Simulation summary

Calculations on a C atom (bonded to 3 H and C) of intact adsorbed BuNH2 on Cl/Si(100)-(2×1) (1 ML, one Cl per dimer atom) (surface coverage 0.85 nm⁻²) with r2SCAN ΔSCF on r2SCAN+rVV10 geometries yield a core-level C 1s binding energy (from the vacuum level of the adsorbate-free surface, calibrated to one measured line) of 290.44 eV.
With rev-vdW-DF2//r2SCAN+rVV10, we obtain for an InP(110) slab with 4.1 HF per nm² adsorbed on its originally bare surface (in-plane supercell area: 1.47 nm2) (remark: a rebuilt layer, which a real surface needn't reach; r2SCAN+rVV10 missed its lab check on level shifts) a shift of the vacuum level from the unmodified surface (against the potential deep in the slab) of 0.18 eV.
With LAK on r2SCAN geometries, we obtain for an O atom (neighbours Zn at 1.89 Å (which has 5 O), Zn at 2.06 Å (5 O), In at 2.14 Å (5 O), In at 2.47 Å (5 O); 2.85 Å from the defect) at interstitial H (charge -1; as H on metal; nearest metals In at 1.8 Å, In at 1.9 Å, Ga at 2.8 Å, In at 3.4 Å and Ga at 3.5 Å) in non-crystalline In–Ga–Zn oxide with [In]:[Ga]:[Zn] = 2:1:1 (remark: such values missed their lab check; a learned potential made the glass; usually not the lowest form at this charge) a quadrupole coupling C_Q of ¹⁷O of 2.08 MHz and a field-gradient asymmetry η of 0.32.
With r2SCAN ΔSCF on r2SCAN+rVV10 geometries, we obtain for a surface O atom (bonded to Si, and to Hf of the adsorbate; 0.2 Å below the adsorbate-free surface's top heavy atom) beside reacted HfI4 (inserted into a surface Si-O bond) on dehydrated amorphous SiO2 surface exposing strained silicon atoms and bearing 1.4 free OH groups per square nanometer (surface coverage 0.69 nm⁻²) (remark: its lab check passed, but had no case like this; one small patch, and a learned potential made the glass; the surface is metastable, as it has a lower form; other products may be lower) a core-level O 1s binding energy (from the vacuum level of the adsorbate-free surface, calibrated to one measured line) of 537.11 eV, a core-level O 1s binding-energy shift (relative to the substrate's own line) of -1.06 eV, an initial-state part of the O 1s shift (relative to the substrate's own line) of 0.00 eV and a final-state (screening) part of the O 1s shift (relative to the substrate's own line) of -1.06 eV.
With r2SCAN+rVV10, we obtain for the reaction C2H5S* → C2H4 + SH* at a full inhibitor layer of ethanethiol (bound by EtSH → C2H5S* + ½ H2; 6.3 per nm²) on bare (0001) face of ruthenium (1.57 nm² periodic slab model) a length of the new H-S bond in the product of 1.36 Å.
Calculations on the reaction HfI* + 3 F* → Hf vacancy + HfF3I(g) at a top Hf atom (originally bonded to 6 F) on HfF4 (100) (in-plane supercell area: 1.52 nm2) with HSE06-D3(BJ)//r2SCAN+rVV10 (remark: not checked against measurements) yield a desorption energy of the etch product of 3.23 eV.
With HSE06 ΔSCF on r2SCAN+rVV10 geometries, we obtain for an N atom (in C6H23HfN6Ti; bonded to 2 H, Hf and Ti) of the adsorbed product of the step Hf-N-H* + Ti(NMe2)4 → Hf-N-Ti(NMe2)3* + HNMe2 (earlier: HfCl4 binds at N-H and loses Cl as HCl, then NH3 replaces the grafted group's Cl with NH2, releasing HCl (three times)) on β-Si3N4(0001) with 6.0 NH2 and 6.0 NH per nm² (coverage 0.67 per nm²) (remark: not checked against measurements; the product may have lower forms) a core-level N 1s binding-energy shift (relative to N bonded to 3 H in gaseous NH3) of -4.41 eV.
With r²SCAN, we obtain for substitutional Ta on Si sites at the (011) twin boundary of C54-TiSi2 (Si replaced by the solute 2.0 Å from the plane of the boundary, one solute every 1.13 nm², axes a, b, c in order of increasing length) (remark: not checked against measurements) a segregation energy from a substitutional site in bulk TiSi2 (negative if bound) of 0.05 eV.